First-principles data

## monoclinic AgCd<sub>2</sub>GaTe<sub>2</sub>S<sub>2</sub> in Cm
hybrid DFT (HSE06) results
calculated band gap: 0.48 eV

## LuBiS3 in Pnma
hybrid DFT (HSE06) results
calculated band gap: 2.44 eV